O vacancy whose neighbors include 2 N in place of 2 O, near the interface of a-Al2O3 on a-InGaZnO4, a-InGaZnO4 side of interface 1, d = 2.4 Å / HISS (remark: one site in one model; shallow levels aren't counted; a nearby site is lower; a lower state of another sort isn't counted; the defect moves or rebonds away from this site; includes a wider rearrangement of the stack) / stable defect charge at E_F − E_V = 0, with E_V that of a-InGaZnO4: 4 e / q(E_F = E_CBM), a-InGaZnO4: 0.00 e